Simulation summary

Within r2SCAN, the neutral Sn vacancy in NaSbSn [P6_3mc] (24-atom supercell) (remark: doubtful: the moment doesn't fit the electron count, so bands are partly filled on this k-mesh) is found to have a net spin magnetic moment per cell of 0.776 Bohr magnetons and a max. atomic spin moment ms of 0.110 Bohr magnetons.
An O substitutional on P in Al4As3P [R3m] (1 of 4 replaced) was studied in r2SCAN (remark: doubtful: the moment doesn't fit the electron count, so bands are partly filled on this k-mesh), where its net spin magnetic moment per cell equals 0.781 Bohr magnetons and its max. atomic spin moment ms equals 0.108 Bohr magnetons.